{"compound": "cesium manganese bromide (CsMnBr3)", "space_group": "R-3m, no. 166", "method": "r²SCAN+U+rVV10", "calculated E_g^dir [eV]": 4.01}
{"compound": "La2SnI2", "space_group": "P-3m1", "method": "r²SCAN+rVV10", "calculated E_g^dir [eV]": 0.51, "calculated E_gap with SO coupling [eV]": 0.23}
{"compound": "potassium thallium molybdenum chloride (KTlMoCl6)", "space_group": "P-31c, no. 163", "method": "HSE", "calculated E_g^dir [eV]": 1.59}
{"compound": "C12H8Br2O", "space_group": "Ccc2", "method": "HSE", "calculated E_g^dir [eV]": 4.24, "calculated E_gap with SO coupling [eV]": 4.19}